{"compound": "Mg₂TaN₃", "space_group": "C2/m", "method": "SevenNet-0 (machine-learned potential)", "lowest optical phonon at the zone centre (negative if imaginary) [cm⁻¹]": 42.66}